DFT results

PBEsol run on orthorhombic MnCoPtNi (Pmm2) (remark: doubtful) finished: magnetization M = 1.3 μB per atom
PBEsol run on tetragonal MoGeSi (I4mm), +1% (001) biaxial strain finished: strain energy = 3.748 meV/atom, mean biaxial stress (tension positive) = 4.318 GPa
AM05 run on rhombohedral NiPd (R-3m) finished: magnetization M = 0.5 μB per atom
LDA run on trigonal MoReSTe3 (P3m1) finished: average DOS within approximately ±0.2 eV of the Fermi level = 0.516 states/eV per atom
PBE run on orthorhombic ScPb2TaO6 (Pmm2) finished: formation enthalpy = -2.4 eV/atom
PBEsol run on HfNb3N4 (R-3m), at 4 GPa finished: average DOS within approximately ±0.2 eV of the Fermi level = 0.389 states/eV per atom
r²SCAN run on trigonal Ir3Co7 (P3m1) finished: a-axis lattice constant = 2.623 Å, cell length c = 20.38 Å, ρ = 13.53 g/cm3, mean NN distance = 2.489 Å, shortest Co–X distance (X in the first shell) = 2.417 Å, longest Co bond length in the first coordination shell = 2.626 Å
SevenNet-0 (machine-learned potential) run on orthorhombic BaTiTe2H2 (Pmm2), +2.25% (100) biaxial strain finished: minimum optical phonon frequency ω_min at the Γ point (imaginary modes negative) = -84.42 cm⁻¹
PBE run on orthorhombic Mn5NiSnGe (Amm2), -1.5% strain along the [001] axis, no transverse cell relaxation finished: magnetization M = 1.1 μB per atom
PET-OMat-S (machine-learned potential) run on hexagonal ErNb (P-6m2) finished: V/N = 23 Å3/atom
PBE run on orthorhombic WTi3Si2Ge2 (Pmm2) finished: average DOS within approximately ±0.2 eV of the Fermi level = 0.511 states/eV per atom
LAK run on orthorhombic CoNiF4 (Cmmm) finished: highest spin moment of any atom = 2.763 μ_B
Stillinger-Weber (force field) run on monoclinic ordered Cd0.25Zn0.75S0.75Te0.125Se0.125 (Pm), +3% biaxial strain parallel to (100), zero out-of-plane strain finished: strain energy = 22.44 meV/atom, mean biaxial stress (tension positive) = 4.934 GPa
PBE0@PBE run on rhombohedral ordered Ga0.5Al0.5N (R3m) finished: calculated lowest direct band-gap energy E_dir = 4.857 eV
LDA run on tetragonal ordered HgCl0.5I0.5 (I4mm), +1% [110] uniaxial strain finished: minimum optical phonon frequency ω_min at the Γ point (imaginary modes negative) = 23.70 cm⁻¹
PET-OMAD-S (machine-learned potential) run on rhombohedral CdGePAs (R3m), -1% [0001] uniaxial strain finished: V/N = 24 Å3/atom
PBE+D4 run on monoclinic BiGaO3 (C2/m), +1.6% strain along the [001] axis, no transverse cell relaxation finished: strain energy = 1.953 meV/atom, σ (uniaxial, tension positive) = 2.745 GPa
PBE run on cubic MnPtAgGa (F-43m) finished: average DOS within approximately ±0.2 eV of the Fermi level = 0.426 states/eV per atom, mean magnitude of the group velocity on the Fermi surface = 6.910 10⁵ m/s, spin polarisation in the vicinity of the Fermi level = -22.09 %, highest spin moment of any atom = 4.073 μ_B
PBE+D3(BJ)-ATM run on Y2InN3 (P-3m1), at 15 GPa finished: V/N = 13 Å3/atom
r2SCAN+D3(BJ) run on monoclinic Mo3ReS6Se2 (Cm), +4.5% shear, axes [100] and [010] finished: mean NN distance = 2.407 Å, shortest Re–X distance (X in the first shell) = 2.355 Å, longest Re bond length in the first coordination shell = 2.490 Å
CHGNet 0.3.0 (machine-learned potential) run on orthorhombic ordered Hf0.5Ti0.5GeSi (F222), +0.8% (010) biaxial strain finished: V/N = 17 Å3/atom
PW91 run on trigonal ordered CsSn0.5Si0.5O2 (P-3m1) finished: V/N = 17 Å3/atom
PBE+U run on cubic PbCr3O4F6 (Fm-3m) finished: formation enthalpy = -2.2 eV/atom
HSE06@PBE run on monoclinic Mg3CdZn2O6 (Cm), -1.2% (001) biaxial strain finished: calculated lowest direct band-gap energy E_dir = 3.138 eV